First-principles data

FeSb (P6$_{3}$/mmc, #194) by PBE => density of states within about 0.2 eV of the Fermi level 1.030 states/eV per atom, mean Fermi velocity 2.755 10⁵ m/s, spin polarisation near the Fermi level -48.61 %, largest spin moment on one atom 1.595 μB
Ca$_{2}$OsH$_{6}$ (Fm-3m, #225) by PBEsol => lattice constant a 7.147 Å, density 5.029 g/cm³, mean distance to the nearest neighbour 1.896 Å, shortest distance between two atoms 1.715 Å
SnSi5C6 (C2), neutral C interstitial, 36-atom cell by r²SCAN => largest shift of a host atom 0.652 Å
PbSiGe$_{2}$ (Pmn2$_{1}$, #31) by PBE => volume 27.0 Å³ per atom
MnNbC$_{2}$ (P6$_{3}$/mmc, #194), (10-10) facet, 7.3-Å-thick slab by PBE (remark: doubtful: it includes the strain energy of another functional's geometry) => surface energy 1.97 J/m²
SnSiC$_{2}$ (P3m1, #156), bismuth atom occupying a tin lattice site (site 3 of 3), Bi doping level: 11.1% by PBE => lattice constant a 3.354 Å, lattice constant c 16.72 Å, mean distance from the doped site to its 4 nearest neighbours 2.299 Å, change in volume per atom 1.549 %
Nb$_{2}$CSn MAX phase, neutral carbon-on-tin antisite defect, 32-atom cell, chemical potentials of the pure elements by PET-OMat-S (machine-learned potential) => defect formation energy 3.07 eV
Ta$_{2}$Si (I4/mcm, #140) by PBEsol => lattice constant a 6.141 Å, lattice constant c 5.038 Å, density 13.63 g/cm³, mean distance to the nearest neighbour 2.587 Å, shortest distance between two atoms 2.519 Å [measured: a = 6.145, c = 5.029 Å (tetragonal), density 13.5 g/cm³ (C16, calculated from lattice constants)]
InGa$_{3}$Se$_{4}$ (P3m1, #156), neutral indium-on-gallium antisite defect (site 1 of 3), 32-atom simulation cell by HSE06@PBE => calculated widest gap near the Fermi level 1.256 eV, calculated gap between filled and empty levels 1.256 eV
HfTiGe$_{2}$Si$_{2}$ (F222, #22), (110) facet, 8.6-Å-thick slab by PBEsol => density of states within about 0.2 eV of the Fermi level 0.622 states/eV per atom
CdZn$_{2}$Se$_{3}$ (P3m1, #156), neutral cadmium vacancy defect (site 1 of 2), 48-atom simulation cell by r²SCAN (remark: doubtful) => net spin moment of the cell 0.172 μB, largest spin moment on one atom 0.020 μB
ZnCdTe$_{2}$ (P-4m2, #115) by PBE+D3 (remark: doubtful: the pseudopotential, basis or grid may have caused an error) => highest zone-centre vibration of the computed cell 162.2 cm⁻¹
Si$_{3}$GeSn$_{2}$ (P3m1, #156), (11-20) facet, 6.2 Å layer with hydrogen surface passivation by PBEsol => surface energy relative to the bulk and H2 molecules 0.245 J/m²
PdTa$_{2}$S$_{5}$Se (Cm, #8), nanosheet, 1 ML by LDA (remark: doubtful) => work function 5.64 eV
NbMoS$_{4}$ (Cm, #8), nanosheet, 1 ML by vdW-DF-C09 (remark: doubtful: it includes the strain energy of another functional's geometry) => energy of formation -1.13 eV per atom
PtS$_{2}$ (P-3m1, #164), nanosheet, 2-layer slab by LDA => electron affinity 5.04 eV
Ga$_{2}$Al$_{2}$As$_{3}$P (Fmm2, #42) by PBE => calculated band gap 1.13 eV
TiCrO$_{4}$ (Cmmm, #65), (100) facet, 6.4-Å-thick slab by PBEsol => surface energy 0.59 J/m²
SiGeO4 (P21), (100) surface, 4.3 Å film by HSE06@PBE => calculated band gap 6.33 eV
Y$_{2}$TaNbO$_{8}$ (P-1, #2) by PBEsol => mean electron mass 0.66 electron masses
LiAuS (Fddd, #70), bismuth atom occupying a sulfur lattice site, sublattice concentration 1/8 by PBE (remark: doubtful) => net spin moment of the cell 0.111 μB, largest spin moment on one atom 0.034 μB
B2 WMo, (110) facet, 8.9-Å-thick slab by PBEsol => work function 4.80 eV
SnGe$_{4}$ (C2/m, #12) by r²SCAN => lattice constant a 13.74 Å, lattice constant b 4.141 Å, lattice constant c 10.14 Å, density 5.406 g/cm³, mean distance to the nearest neighbour 2.492 Å, β of the conventional cell 119.4 °
CoNiGeSi (P2$_{1}$, #4) by PBE => energy of formation -0.32 eV per atom
Mg5S3Se2 (Cm), (010) surface, 8.2 Å film by PBEsol => mean distance to the nearest neighbour 2.417 Å, distance between the film's outermost nuclei 6.666 Å, shortest distance between two atoms 2.364 Å
Bi$_{2}$In$_{2}$As$_{3}$Br$_{3}$ (Cm, #8), nanosheet, 1 ML by PET-OMAD-S+D3(BJ) (machine-learned potential) => energy of formation -0.28 eV per atom
SnGe$_{3}$Si$_{2}$N$_{8}$ (Pm, #6), neutral nitrogen vacancy defect (site 4 of 8), 28-atom simulation cell by r²SCAN => calculated gap between filled and empty levels 0.000 eV
Ga2AlP3 (Imm2), (100) surface, 5.8 Å film by HSE06@PBE => calculated band gap 1.09 eV
wurtzite InN (P63mc), (10-10) surface, 9.1 Å film by HSE06 => ionization potential 5.57 eV
InBP$_{2}$ (R3m, #160), silicon atom occupying an indium lattice site, sublattice concentration 1/7 by LDA (remark: doubtful: it includes the strain energy of another functional's geometry) => substitution energy -0.75 eV
LiH2N (C2) by PBEsol => lattice constant a 6.922 Å, lattice constant b 10.22 Å, lattice constant c 4.895 Å
TaNbW$_{2}$CN$_{3}$ (P4mm, #99) by LDA => volume 10.2 Å³ per atom